Calculated properties

At the ωB97M-V//ωB97X-D3(BJ) level, the gas-phase dissociation MnMe(CO)4⁺ → MnMe(CO)3⁺ + CO (remark: not checked against measurements; far from the other functionals; a ground state's spin is unsure) shows a dissociation energy at 0 K of 0.05 eV.
According to ωB97M-V//ωB97X-D3(BJ), the gas-phase dissociation SiCl2(OEt)⁺ → SiCl2 + OEt⁺ (rearranged) (remark: not checked against measurements) has a dissociation energy at 0 K of 2.08 eV.